O vacancy decorated with 2 H near the interface of amorphous SiO2 on amorphous InGaZnO4 (model no. 2), 3.2 Å into the amorphous InGaZnO4 from interface 1 by HSE06 (remark: one site in one model; a metastable level; the glass itself may hold the carrier; the passivant doesn't stay bonded at the defect; includes a wider rearrangement of the stack; an unsure charge correction; this method missed its lab check) → transition level above valence band of amorphous InGaZnO4 (+3/+2) 1.84 eV